Within r2SCAN, MnNi3Ga2 (P-3m1, trigonal) (remark: without LO-TO splitting) is found to have a highest Γ-point phonon frequency of 265 cm-1. the Sr3CaZn2 (1 1 0) surface (P4/mmm, tetragonal) (10.9 Å thick layer) was studied in optB88-vdW, where its work function Φ equals 1.47 eV. A slab model of the (10-10) surface of Mg2Eu (with a thickness of about 11 Å) was studied in PBEsol (remark: doubtful), where its density of states within about 0.2 eV of the Fermi energy equals 1.112 states/eV per atom. Within r2SCAN, W4Ir4MnCo7 (Pm, monoclinic) (pair arrangement: intermediate) is found to have a density of states within about 0.4 eV of the Fermi energy of 0.601 states/eV per atom, a spin polarization ratio near the Fermi energy of -3.66 %, a total magnetization of the cell of 18.3 μ_B, a maximum local spin moment of 3.223 μ_B and a pair interaction energy (negative = attractive) of 0.104 eV. Au on the Mo site (Au_{Mo}) in MoAl5 (R-3c, rhombohedral) (1 of 8 replaced) was studied in HSE06, where its density of states within about 0.4 eV of the Fermi energy equals 0.253 states/eV per atom. TiWNi2Si2 (P21/m) was studied in PBEsol (remark: without LO-TO splitting), where its highest Γ-point phonon frequency equals 440 cm-1. Neutral antisite Ru on the Pt sublattice (Ru_{Pt}) (site 1 of 5) in RuPt14Pd (P4/mmm, tetragonal) (32-atom supercell, elemental reference states) was studied in PBEsol, where its E_form equals 0.04 eV. HfZr5In4 (P4/mmm, tetragonal) was studied in PBEsol, where its softest optical mode frequency at q = 0 (negative if unstable) equals 42.61 cm-1.